Calculated properties

Formula & Symmetry & System & Theory & Remark & top zone-centre optical mode [cm-1] \\
\hline
Ag$_3$CuSe$_2$ & Ibam, orthorhombic & - & PET-OMAD-S (machine-learned potential) & doubtful: it relaxed to a cell whose proportions differ from the given one's by over 8%; without LO-TO splitting & 229 \\
PbZrPI & R3m, rhombohedral & - & MACE-MPA-0 (machine-learned potential) & doubtful: it relaxed to a cell whose proportions differ from the given one's by over 8%; without LO-TO splitting & 295 \\
Sc6C2N & C2/m & - & PET-OMat-S (machine-learned potential) & without LO-TO splitting & 540 \\
In$_4$N$_2$AsSb & Pmm2, orthorhombic & - & HSE06 hybrid DFT & without LO-TO splitting & 445 \\
perfluoronaphthalene (C$_{10}$F$_8$) & - & at 1.5 GPa & PET-OMat-S+D3(BJ) (machine-learned potential) & without LO-TO splitting & 1614 \\
Ag2CdSiS3Te & Cm & - & PET-MAD-S 1.6 (machine-learned potential) & without LO-TO splitting & 486 \\
LaFe$_2$Ga & P6$_3$/mmc, hexagonal & - & HSE06 hybrid DFT & without LO-TO splitting & 244 \\
CaSeF & C2/m, monoclinic & - & AM05 & without LO-TO splitting & 352 \\